formula & space group & system & theory & result \\
\hline
monoclinic SnGe$_4$Se$_5$ & C2/m, #12 & uniaxial [100] strain of -0.5% & PBEsol & calculated band gap 0.00 eV \\
tetragonal Sn$_4$NbTa & I422, #97 & (110)-plane biaxial strain: +4.5% & PBEsol & electronic density of states near the Fermi level (within about 0.2 eV) 0.651 states/eV per atom; ΔE vs. the undeformed cell 56.38 meV/atom; average in-plane stress (σ$_{xx}$ + σ$_{yy}$)/2 (tensile > 0) 8.204 GPa \\